r²SCAN on HSE06 geometries gives the magnesium-magnesium pair (MgSi–MgSi) in 4H-CSi (4H polytype, charge 0, spin 2, on the hexagonal site of Si and the quasi-cubic site of Si, about C1 symmetry, nucleus: C with 3 Si at 1.82 to 1.84 Å and 1 Mg at 2.08 Å, 3.21 Å from the atom with the most spin) (remark: a state with opposed spins is lower; the ground state is unsure) an atomic spin population (Voronoi partitioning) of 0.195 electrons. r²SCAN+rVV10//rev-vdW-DF2 gives CHCCHCHCO* dissociation into CHCHCCH* and CO* on Pt(111) (remark: not checked against measurements) an energy of reaction with all species adsorbed separately of -0.59 eV. r²SCAN predicts that the vacancy-tantalum pair (VO–TaZr) in m-O₂Zr (charge state -3, at the O site coordinated by 3 Zr at 2.05–2.16 Å) has a Bader effective charge of an individual Zr atom at a distance of 4.9 Å from the defect center of 2.64 e. B3LYP-D4/C-PCM predicts that the first intermediate in the aqueous cleavage of the Si-N bond of SiF2-NH in the ring SiF2NH(SiH2NH)3 (a cluster model of silicon nitride) by acid hydrolysis with H3O⁺ (3 further explicit waters, etchant at 1 mol/L, associative path; at this point: adduct) has an internuclear distance of the scissile Si–N bond to the leaving group of 1.862 Å, a Si–O bond distance (new bond) of 1.714 Å and an angle between the newly formed bond and the leaving-group bond of 114 deg. ωB97M-V//ωB97X-D3(BJ) predicts that the gas-phase protolysis of Rh(hfac)(CO)₂ by HCl to RhCl(CO)₂ + H(hfac) (Hhfac: hexafluoroacetylacetone (enol), hfac: hexafluoroacetylacetonate) (remark: this method missed its lab check on activation energies; the saddle lies below the separated products) has a Δ‡H at 298 K (singlet PES, referenced to separated reactants) of 53.8 kJ/mol. G0W0@ωB97X-D3(BJ)//ωB97X-D3(BJ) predicts that gaseous guan (name: the neutral radical of the N,N'-diisopropyl-2-dimethylamidoguanidinato ligand) (remark: not checked against measurements) has an E_B of occupied level 7 (numbered from the HOMO, degenerate levels grouped) of 12.2 eV, an E_B of occupied level 8 (numbered from the HOMO, degenerate levels grouped) of 12.5 eV, an E_B of occupied level 9 (numbered from the HOMO, degenerate levels grouped) of 13.0 eV, an E_B of occupied level 10 (numbered from the HOMO, degenerate levels grouped) of 13.2 eV, an E_B of occupied level 11 (numbered from the HOMO, degenerate levels grouped) of 13.5 eV and an E_B of occupied level 12 (numbered from the HOMO, degenerate levels grouped) of 13.6 eV. HSE06 on r²SCAN geometries gives an O atom (bonded to 3 Ga; 3.08 Å from the defect) at interstitial H (charge +1; as a hydroxyl; nearest metals Ga at 2.5 Å, Ga at 2.5 Å, Ga at 2.8 Å, Zn at 3.1 Å and Zn at 3.3 Å) in a-GaZnO (Ga:Zn = 5:1) (remark: such values missed their lab check; a learned potential made the glass) a C_Q(¹⁷O) of 5.28 MHz. RPBE//rev-vdW-DF2 gives the elementary step AlCl₃F* → AlCl₃* + F* at the Al/Ru-terminated (110) surface of RuAl (remark: this method puts whole depositions too far uphill) an energy of reaction with all species adsorbed separately of 0.41 eV. RPBE on rescaled rev-vdW-DF2 geometries predicts that a single titanium solute atom on a substitutional site 4.4 Å below the (101̄1) surface of ruthenium (remark: the same calculation in rev-vdW-DF2 missed its lab check on pure metals) has a substitutional energy of Ti at the Ru site (μ_Ti and μ_Ru from the pure solids) of -1.04 eV. PBEsol on HSE06 geometries gives the fluorine-aluminum pair (FO–AlLa) in A-type La₂O₃ (charge 0, spin 1/2, on the O site with 6 La at a mean 2.73 Å, about C1 symmetry, nucleus: La with 6 O at 2.34 to 2.94 Å and 1 F at 2.72 Å, with the most spin) (remark: the cell is far too small for this state; the isotropic part lacks core polarization) an isotropic part of the ¹³⁹La hyperfine tensor of 56.6 MHz and an anisotropic HF constant b of ¹³⁹La (defined by A∥ = a + 2b) of 9.58 MHz. HISS predicts that the sulfur-lithium pair (SN–LiGa) in GaN (total magnetization (μB): 1 for q = 0, 0 for q = -1) (remark: such values missed their lab check) has a vertical emission energy for radiative electron capture at charge state 0 of 1.99 eV, a vertical optical transition energy for electron ionization at q = -1 of 3.61 eV, a vertical optical emission energy, defect to valence band, charge -1 before capture of 0.45 eV and an E_abs for hole photoemission to the valence band from q = 0 (vertical) of 2.07 eV. PBE0-D3(BJ)/SMD//B3LYP-D4 gives Al–N bond cleavage in AlF₂(H₂O)-NHAl(OH)₂(H₂O) (a cluster model of AlN) by HF together with H₃O⁺ in aqueous solution (extra explicit H2O: 3, etchant: 1 mol/L, preassociated, pathway: metal binds incoming ligand first) (remark: this method missed its lab check; includes the metal's uptake of water; the metal may hold too few waters; forms with a further bridge, which can be much lower, were left out) a Gibbs free energy of the reactant complex relative to the separated reactants at 25 °C of -47.1 kJ/mol, a relative Gibbs energy of TS1 (Al-F bond forming and H transfer, 25 °C, separated reactants taken as zero) of -35.7 kJ/mol, a ΔG(INT) relative to isolated reactants (bond unbroken, new metal-bound group other than H₂O, T = 25 °C) of -63.1 kJ/mol, a free energy of the second transition state (Al–N bond breaking) relative to the isolated reactants at 25 °C of -12.3 kJ/mol and a relative free energy of the product complex (PC) at 25 °C, with the sum of the isolated reactants set to zero of -125.2 kJ/mol. r²SCAN+rVV10 gives the reaction B-O + H2 → B-H + H-O of one molecule with one B-O bond in borosilicate glass (BSG) with 4 B atoms per 15 Si atoms (Si₃₀B₈O₇₂ cell) (attack on B in one BO3 unit, breaking a representative 1.37 Å bond to the O that bridges 1 B and 1 Si at 118°) (remark: this method missed its lab check on reaction energies; the glass is a bond-switching model; the attacked bond doesn't fully break) a reaction free energy ΔG (T = 25 °C, p = 1 bar for each gas) of 1.58 eV, a reaction free energy ΔG (T = 400 °C, p = 1 bar for each gas) of 2.07 eV and a reaction free energy ΔG (T = 900 °C, p = 1 bar for each gas) of 2.72 eV. ωB97M-V//r²SCAN+rVV10 with a CCSD(T) cluster correction gives the reaction O-H* + O-NbF4* → (O)2NbF3* + HF (later ligand exchange; following O-H* + NbF5 → O-NbF4* + HF; the grafted Nb is bonded to one O and one OH of the surface) on amorphous SiO2 with 4.1 OH per nm² (1.45 nm² cell) (remark: r2SCAN+rVV10 missed its lab check on barriers; a lower path may exist; one patch of a glass that a learned potential made; the saddle may be that of another motion) an activation energy of 1.07 eV, a backward barrier from the adsorbed products of 0.02 eV and an overall energy barrier including desorption (largest rise from any state to a later one) of 1.33 eV. RPBE//r²SCAN+rVV10 gives the etch step (*N)(*O)2SiF + H2O(g) → (*O)2SiF(OH) + *NH (H2O breaking the Si-N back bond) on amorphous Si₂N₂O surface with 1.7 NH₂/nm², 3.4 OH/nm² and 3.4 NH/nm² (reactive Si (initial bond lengths to F, O, O, N of 1.59, 1.62, 1.62, 1.70 Å), scission of the 1.70 Å bond, 1.18 nm² supercell) (remark: not checked against measurements; one patch of a glass that a learned potential made; one site of one small amorphous model; the surface is metastable, as it has a lower form) an adsorption energy ΔE_ads of the unreacted species (more negative = more strongly bound) of -0.44 eV. r²SCAN+rVV10 predicts that a C atom (in C2H5; bonded to 3 H and C) of reacted GaEt3 (split into C4H10Ga (on O) and C2H5 (on Zn)) on hydroxylated wurtzite ZnO(0001) (5.6 bridging OH/nm²) (at a coverage of 0.92/nm²) (remark: the slab has an unscreened polarization field; other products may be lower) has a smallest bonded C–H distance of 1.09 Å, a max. C-H bond distance of 1.10 Å, a bond length d(C-C) of 1.53 Å and a height along the surface normal, measured from the adsorbate-free slab's topmost heavy atom of 1.5 Å. rev-vdW-DF2 on r²SCAN+rVV10 geometries gives the reaction Si-O + H2S → Si-SH + H-O of one molecule with one Si-O bond in CH₂-bridged OSG (SiCOH) with CH₂ at 25% of the bridging sites (modeled as Si₃₂C₁₆O₄₈H₃₂) (lowest obtained in a survey of bonds of the same type) (remark: the same calculation in r2SCAN+rVV10 missed its lab check on reaction energies; the glass is a bond-switching model) an energy of the product minus that of the free molecule plus the empty glass of 0.28 eV. HSE06 predicts that the vacancy-nitrogen pair (VMg–NO) in MgO (charge 0, spin 1/2, about Cs symmetry, nucleus: O with 5 Mg at 1.99 to 2.06 Å, 2.99 Å from the atom with the most spin) (remark: this charge is never the stable one) has a principal component of A(¹⁷O) with the smallest absolute value of -4.48 MHz, an oxygen-17 hyperfine interaction tensor eigenvalue with the middle absolute value of -4.51 MHz, a ¹⁷O principal hyperfine coupling constant (largest in magnitude) of -16.1 MHz and a core contribution to the ¹⁷O Fermi contact term of 2.97 MHz. optB88-vdW//rev-vdW-DF2 predicts that Si₂H₆ adsorbed on the O-precovered (12.9 nm⁻²), Si-terminated (112) surface of tetragonal WSi₂ (supercell area of 1.24 nm²) (remark: the same calculation in rev-vdW-DF2 missed its lab check on clean surfaces; the surface itself rearranges; may include a further rebuilding of the surface) has an adsorption energy E_ads (negative = bound) of -0.74 eV. r²SCAN ΔSCF on r²SCAN+rVV10 geometries predicts that a C atom (bonded to 3 H and N; one of 8 alike) of intact adsorbed Ti(NMe2)4 on bare C54-TiSi2(001) (coverage 0.64 per nm²) (remark: its lab check passed, but had no case like this; the thin slab distorts; the surface is metastable, as it has a lower form; partly dissociated, with a bond stretched by over 18%) has a BE(C 1s) relative to the Fermi edge with single-line experimental calibration of 285.49 eV. HSE06 on r²SCAN+rVV10 geometries predicts that polar orthorhombic (Pca21) Hf0.5Zr0.5O2 with Ba on 6.25% of the cation sites and compensating vacancies on 3.12% of the O sites ((111) film at 0% biaxial strain, one quasi-random Hf15Zr15Ba2O62 cell, uniform polarization reversal with oxygen crossing the cation planes, through Pbcm) (remark: not checked against measurements) has a barrier height for polarization switching of 147.1 meV per formula unit. ωB97M-V/C-PCM//B3LYP-D4 predicts that the hydrolysis of the Si-Si bond in SiF₃-SiH₂F (a cluster model of silicon) in aqueous solution (neat H₂O, associative path, 3 added explicit H₂O) (remark: this method missed its lab check) has a free energy of activation ΔG_act (25 °C, max. rise from reactants or any prior minimum) of 92.4 kJ/mol and a per-bond log10 TST rate (rate in s⁻¹) in water alone at T = 25 °C of -3.4. r²SCAN+rVV10//rev-vdW-DF2 gives the reaction AlH2(iPr-amd)* → AlH2* + iPr-amd* on Al/Cu-terminated η2-CuAl(001) (axes b < c < a) (iPr-amd: N,N'-diisopropylacetamidinate) (remark: this method puts whole depositions too far uphill) an energy of reaction with all species adsorbed separately of 0.12 eV. LAK on r²SCAN geometries predicts that a Ga atom (bonded to 4 O; 3.08 Å from the defect) at an O vacancy with one H 2.3 Å away (charge -1; as H on metal; the missing O was bonded to 1 Ga and 3 Zn; the metals nearest to the vacant site are Ga at 1.5 Å, Zn at 1.7 Å, Zn at 1.7 Å, Zn at 2.6 Å and In at 3.4 Å) in amorphous 1:3:6 indium-gallium-zinc oxide (remark: such values missed their lab check; a learned potential made the glass; metals trap two of the electrons, and in HSE06 such forms are almost never as stable as charge +1) has a ⁷¹Ga quadrupolar coupling constant C_Q of -16.2 MHz. ωB97X-D3(BJ) gives gas-phase protolytic ligand exchange between InF₃ and CH₃CH(CH₃)OH forming In(CH₃CH(CH₃)O)F₂ and HF a new In–O bond length in the first product of 1.95 Å, a first-product Mayer bond order for the newly created In–O bond of 1.01, a Hirshfeld partial charge on the In atom of the first product of 0.87 e, a d(H–F) of the new bond in the second product of 0.93 Å and a Mayer bond index for the H-F bond formed in the second product of 0.97. PBEsol on HSE06 geometries gives a Zn-on-B substitution in BN (boron nitride) in F-43m (charge 0, spin 1/2, about C3v symmetry, nucleus: B with 4 N at 1.50 to 1.58 Å, 3.19 Å from the atom with the most spin, mean of 6 alike) an isotropic ¹¹B hyperfine coupling constant of -1.53 MHz, a dipolar hyperfine coupling T of ¹¹B (A∥ = a_iso + 2T) of 0.29 MHz and an atomic spin population (Voronoi partitioning) of 0.000 electrons. r²SCAN+rVV10 predicts that one Ne atom in amorphous Sc2O3 (at one cell's lowest site, centred 2.08 Å from the nearest atom of the undisturbed glass, closest contact Ne to O 2.56 Å) (remark: not checked against measurements; a learned potential made the glass; bonds of the glass change) has an insertion energy (from the gas phase, negative when bound) of 0.28 eV and a zero-point correction to the dissolution energy of 0.03 eV. rev-vdW-DF2 gives the reaction Ir(cyclo[CH2CHCHCHCHCH])(MeCp)* → Ir(MeCp)* + cyclo[CH2CHCHCHCHCH]* on Ir(100) (remark: this method missed its lab check; a bond is so stretched that an adsorbate may be little more than its pieces; an adsorbate's ring lies on the surface, and has nearly left its metal; the barrier may be too low, as DFT didn't follow the whole path) an activation energy (E_a) relative to the adsorbed reactant state of 0.41 eV. r²SCAN ΔSCF predicts that the vacancy-zirconium pair (VO–ZrHf) in baddeleyite-type HfO₂ (charge -2, on the O site with 4 Hf at 2.14 to 2.25 Å, atom: O with 2 Hf at 1.99 to 2.08 Å and 1 Zr at 2.14 Å, 2.1 Å from the defect) (remark: such values missed their lab check; the ground state's spin is unsure) has an oxygen 1s core-electron binding energy minus its value at the same site in the defect-free lattice of -0.81 eV, an O 1s XPS chemical shift vs. the mean of all oxygen sites in the defect-free crystal of -1.05 eV, an initial-state O 1s binding-energy shift with respect to the corresponding site in the pristine crystal of -0.65 eV and a screening contribution to the O 1s binding-energy shift with respect to the corresponding site in the pristine crystal of -0.16 eV. LC-ωPBE-D3(BJ)/SMD//B3LYP-D4 with no outer waters gives the reaction [Ta(C₂O₄)₂(OH)₂(H₂O)]⁻ + C₂H₂O₄ ⇌ [Ta(C₂O₄)₃(H₂O)₂]⁻ + H₂O in aqueous solution (ligand, in any protonation state: oxalate) (remark: not checked against measurements, and ωB97M-V/SMD's mean absolute error on binding constants is 9.3 log units) a logarithm of the equilibrium constant (log_10 K) at 25 °C of 0.1. r²SCAN+rVV10 gives the etch step *OH + *OH → *O + H2O(g) (H2O forming from OH and a neighbouring OH; once the site has reacted with 2 HF) on SnO₂(110) (rutile, P4_2/mnm, clean surface) (cell area 1.29 nm²) (remark: sensitive to the slab's thickness; charges from the smooth valence density) a net Bader charge on the H atom involved in the reaction at the transition state of 0.63 e. r²SCAN predicts that an O atom (neighbours Zn at 2.03 Å (which has 5 O), In at 2.08 Å (6 O), Zn at 2.08 Å (4 O), In at 2.10 Å (4 O); 3.17 Å from the defect) at an O vacancy holding one H (charge -1; as H on metal; the missing O was bonded to 1 In, 1 Ga and 1 Zn; nearest metals Ga at 1.5 Å, In at 1.9 Å, Zn at 2.4 Å, Ga at 3.4 Å and Ga at 3.6 Å) in amorphous 2:1:1 indium-gallium-zinc oxide (remark: such values missed their lab check; a learned potential made the glass; it may ionize in a larger cell; metals trap two of the electrons, and in HSE06 such forms are almost never as stable as charge +1; the sign means little, as η is near 1) has a C_Q(¹⁷O) of -2.53 MHz and a quadrupolar asymmetry parameter η_Q of 0.86.